DFT results

Crystal  Functional  Remark  Thermochemical reaction threshold ΔE(0 K) [eV]
gas-phase dissociative electron attachment e⁻ + SnPhCl3 → SnCl3⁻ + Ph  r²SCAN-D4//ωB97X-D3(BJ)  not checked against measurements  -1.03
gas-phase ion-pair formation e⁻ + MoCpF → MoCp⁺ + F⁻ + e⁻  CCSD(T)//ωB97X-D3(BJ)  not checked against measurements; some of this molecule's thresholds have a large triples correction  9.01